Calculated properties

| compound | symmetry | system | method | remark | result |
|---|---|---|---|---|---|
| Mn3CrCo4Ge4 | No. 12 | - | DFT (r2SCAN) | - | magnetic moment 1.37 Bohr magnetons per atom |
| (101) RuNi2Ga3 surface | No. 123 | 8.4 Å film | BEEF-vdW | - | DOS within ~0.2 eV of E_F 0.547 states/eV per atom |
| CsRbPtBi2 | Cmcm | - | PET-OMat-S (machine-learned potential) | - | E_form -0.33 eV/atom |
| (100) ordered Cd0.2Zn0.8Te surface | No. 82 | 4.9 Å film | hybrid DFT (HSE06) | - | surface energy σ 0.41 J/m² |
| NbW3Mo2C3 | No. 156 | vanadium incorporated on the Nb sublattice, 1 in 4 | hybrid DFT (HSE06) | - | DOS within ~0.4 eV of E_F 0.352 states/eV per atom |
| (101) Nb5Al3 surface | No. 140 | 9.1 Å film | r²SCAN+D3(BJ)-ATM | - | DOS within ~0.2 eV of E_F 0.885 states/eV per atom |
| LiSrP | No. 129 | Te incorporated on the P sublattice, 1 in 16 | hybrid DFT (HSE06) | - | computed maximum gap around the Fermi energy 1.496 eV; computed energy of the lowest unoccupied state relative to the highest occupied state 0.000 eV |
| ReAgF6 | No. 148 | Fe incorporated on the Re sublattice, 1 in 4 | DFT (r2SCAN) | doubtful: two programs disagree under PBEsol | maximum spin magnetic moment on a single atom 3.908 μ_B |